Computed values

When Cu2InGaSe2S2 [Fmm2] is calculated with DFT (LDA), the mean atomic volume is 21 Å3/atom.

We ran DFT-r2SCAN on Al3GaS4Te2 [Cm] (remark: doubtful: two programs disagree under PBEsol) and found that its nearest-neighbor distance averaged over all atoms is 2.340 Å.

When lithium silver iodide (Li3AgI4) [I-42m] is calculated with DFT (LDA), the CBM effective mass is 0.30 m0.

When Al5PAs3Sb [Imm2] is calculated with DFT-r2SCAN (remark: doubtful), the CBM effective mass is 0.36 m0.

We ran r2SCAN+SOC on Cr3Si-type Mo3Sn and found that its near-Fermi-level density of states (DOS, window half-width ≈ 0.2 eV) is 0.565 states/eV per atom.

When lithium magnesium mercury antimonide (LiMgHgSb) [F-43m] is calculated with PET-OMat-S (machine-learned potential), the compression modulus is 42 GPa.

We ran DFT-PBEsol on potassium lithium zinc oxide (KLiZnO2) [P3m1] and found that its mean long-wavelength refractive index is 1.924.

We ran DFT-PBEsol on Rb4K2OTe2 [I4/mmm] and found that its E_f is -1.0 eV atom⁻¹.